According to HSE06 on r²SCAN geometries, an O atom (bonded to 3 Ga; 3.78 Å from the defect) at an O vacancy holding one H (charge -1; as H on metal; the missing O was bonded to 2 Ga; nearest metals Ga at 1.9 Å, Ga at 2.3 Å, Zn at 2.6 Å, Ga at 2.9 Å and Zn at 3.0 Å) in amorphous In-Ga-Zn oxide (In:Ga:Zn = 1:4:1) (remark: such values missed their lab check; a learned potential made the glass; metals trap two of the electrons, and in HSE06 such forms are almost never as stable as charge +1; the sign means little, as η is near 1) has a ¹⁷O quadrupole coupling C_Q (eQV_zz/h) of 5.46 MHz.
At the DFT (r2SCAN) level, an O atom (bonded to 1 In, 1 Ga and 1 Zn; 3.40 Å from the defect) at an O vacancy holding one H (charge +1; as H on metal; the missing O was bonded to 2 In and 2 Ga; nearest metals Ga at 1.9 Å, In at 2.3 Å, Ga at 2.5 Å, In at 2.8 Å and Ga at 3.6 Å) in amorphous In-Ga-Zn-O (In:Ga:Zn = 2:3:1) (remark: such values missed their lab check; a learned potential made the glass) shows a ¹⁷O quadrupole coupling C_Q (eQV_zz/h) of 4.64 MHz and a η (EFG) of 0.32.
At the HSE06 on r²SCAN geometries level, an O atom (of a hydroxyl; neighbours Ga at 1.89 Å (which has 5 O), In at 2.27 Å (5 O); H at 0.973 Å; 0.97 Å from the defect) at interstitial H (charge -1; as a hydroxyl; nearest metals Ga at 2.4 Å, Ga at 2.5 Å, In at 2.6 Å, In at 2.7 Å and Zn at 3.2 Å) in amorphous In-Ga-Zn-O (In:Ga:Zn = 3:1:2) (remark: such values missed their lab check; a learned potential made the glass; it may ionize in a larger cell; metals trap two of the electrons, and in HSE06 such forms are almost never as stable as charge +1) shows a ¹⁷O quadrupole coupling C_Q (eQV_zz/h) of 7.13 MHz and a η (EFG) of 0.69.
According to HSE06 on r²SCAN geometries, an O atom (bonded to 4 In; 3.71 Å from the defect) at interstitial H (charge +1; as a hydroxyl; nearest metals In at 2.6 Å, In at 2.6 Å, In at 2.6 Å, In at 2.8 Å and In at 3.2 Å) in amorphous oxide of In and Ga in the atomic ratio 3:1 (remark: such values missed their lab check; a learned potential made the glass; includes a lasting rearrangement of the glass) has a ¹⁷O quadrupole coupling C_Q (eQV_zz/h) of -1.35 MHz.